Calculated properties

According to HSE06, YCuSe₂ (P3m1, No. 156) has a total magnetic moment per atom of 0.00 μ_B/atom.
According to r2SCAN+rVV10, CaAgCl₃ (R3̄c, No. 167) has a total magnetic moment per atom of 0.00 μ_B/atom.
According to r2SCAN, IrP (Pnma) has a total magnetic moment per atom of 0.00 μ_B/atom.
According to r2SCAN, LiMoIr6 (Pmm2) has a total magnetic moment per atom of 0.00 μ_B/atom.